First-principles data

formula; space group; method; avg. distance from Cu to its 3 NNs [Å]; avg. distance from Ag to its 3 NNs [Å]
monoclinic K4CuAgSbBi; Cm; r²SCAN; 2.701; 2.820